Calculations on O substituting for S in Ti5As2S (Pbam) (1 in 4) with MACE-MPA-0 (machine-learned potential) yield a substitutional energy of -1.95 eV.

With HSE06 hybrid DFT, we obtain for Ta substituting for Y in YSc4Hf (Amm2) (1 in 6) (remark: doubtful: it includes the strain energy of another functional's geometry) a substitutional energy of 0.53 eV.

Calculations on Cu-site Cd (Cd_Cu) in Cu₂In₂S₃Te (C2) (1 in 8) with r2SCAN+SOC (remark: doubtful: it includes the strain energy of another functional's geometry) yield a substitutional energy of 0.39 eV.

With optB88-vdW, we obtain for Al-site Pb (Pb_Al) (site 4 of 4) in Al₃P₂As (P4̄m2) (1 in 24) (remark: doubtful: it includes the strain energy of another functional's geometry) a substitutional energy of 2.44 eV.

Calculations on Sn-site Al (Al_Sn) in fluorite-type PtSn₂ (1 in 16) with rev-vdW-DF2 (remark: doubtful: it includes the strain energy of another functional's geometry) yield a substitutional energy of -0.67 eV.

With SevenNet-l3i5 (machine-learned potential), we obtain for Zn-site Bi (Bi_Zn) (site 3 of 4) in BeZn₄Te₅ (R3m) (1 in 16) a substitutional energy of 1.27 eV.

With mBEEF, we obtain for Rb substituting for Ba in Ruddlesden-Popper Ba2SnO4 (I4/mmm) (1 in 10) (remark: doubtful: it includes the strain energy of another functional's geometry) a substitutional energy of 4.60 eV.

Calculations on Te-site P (P_Te) (site 1 of 2) in ordered BeSe₀.₂₅Te₀.₇₅ (P4̄m2) (1 in 24) with r2SCAN+rVV10 (remark: doubtful: it includes the strain energy of another functional's geometry) yield a substitutional energy of 1.04 eV.

With r2SCAN+SOC, we obtain for Bi substituting for W (site 1 of 3) in Ta3W3Mo (Cm) (1 in 12) (remark: doubtful: it includes the strain energy of another functional's geometry) a substitutional energy of 3.20 eV.

With SevenNet-l3i5 (machine-learned potential), we obtain for Zn substituting for Au (site 3 of 3) in Ca2Au4Ga3Sn (C222) (1 in 12) a substitutional energy of 0.53 eV.

With HSE06 hybrid DFT, we obtain for Sr-site Bi (Bi_Sr) in rocksalt SrO (Fm3̄m) (1 in 16) (remark: doubtful: it includes the strain energy of another functional's geometry) a substitutional energy of 6.29 eV.

Calculations on Pt substituting for Pd (site 1 of 4) in NbPd9Ag2 (P4/mmm) (1 in 18) with HSE06 hybrid DFT yield a substitutional energy of -0.29 eV.

Calculations on In-site Mg (Mg_In) (6-fold site) in In₇Sn₃ (P6₃mc) (1 in 28) with DFT-LDA (remark: doubtful: it includes the strain energy of another functional's geometry) yield a substitutional energy of -0.21 eV.

Calculations on Ag-site Pt (Pt_Ag) (10-fold site) in CaAg₆Ga₄ (P6̄m2) (1 in 18) with r2SCAN+rVV10 (remark: doubtful: it includes the strain energy of another functional's geometry) yield a substitutional energy of -1.31 eV.

With HSE06 hybrid DFT, we obtain for Al-site Zn (Zn_Al) in CrFe₂AlB₄ (Pmmm) (1 in 4) (remark: doubtful: it includes the strain energy of another functional's geometry) a substitutional energy of 1.64 eV.

Calculations on Nb-site W (W_Nb) in VNb₂TaC₄ (P4/mmm) (1 in 8) with r2SCAN meta-GGA yield a substitutional energy of 1.52 eV.

Calculations on Si-site Ga (Ga_Si) in Zr₂TaSiC₄ (P3m1) (1 in 4) with PET-OMAD-S (machine-learned potential) yield a substitutional energy of 0.51 eV.

Calculations on Cr substituting for Ta in TaAu4 (C2/m) (1 in 6) with AM05 (remark: doubtful: it includes the strain energy of another functional's geometry) yield a substitutional energy of -0.16 eV.

With rVV10, we obtain for Br substituting for Te (site 1 of 3) in WMoSeTe3 (Pmm2) (1 in 12) a substitutional energy of 0.28 eV.

With r2SCAN+rVV10, we obtain for Ta-site Cd (Cd_Ta) in Ta₂Si (I4/mcm) (1 in 16) a substitutional energy of 2.51 eV.

Calculations on Zr-site W (W_Zr) (14-fold site) in Zr₅Si₃ (Fmmm) (1 in 20) with r2SCAN meta-GGA yield a substitutional energy of 0.52 eV.

Calculations on Ga substituting for Ge in Ti2MoGe2Si4 (C222) (1 in 8) with HSE06 hybrid DFT yield a substitutional energy of 0.02 eV.

Calculations on Zn-site Na (Na_Zn) in rocksalt ZnO (1 in 27) with DFT-LDA (remark: doubtful: it includes the strain energy of another functional's geometry) yield a substitutional energy of 0.17 eV.

With HSE06 hybrid DFT, we obtain for S substituting for N in In4NP3 (Pmm2) (1 in 4) a substitutional energy of -1.88 eV.